Q: What does HSE06 on r²SCAN geometries give for an O atom (bonded to 3 In and 1 Ga; 3.91 Å from the defect) at an O vacancy (charge 0; the missing O was bonded to 2 In and 1 Zn; nearest metals In at 1.8 Å, Zn at 2.1 Å, In at 2.5 Å, Ga at 3.1 Å and Ga at 3.6 Å) in amorphous InGaZnO4 of low density (5.24 g/cm³) (remark: such values missed their lab check; a learned potential made the glass; the sign means little, as η is near 1)?
A: The ¹⁷O quadrupolar coupling constant C_Q is -2.43 MHz.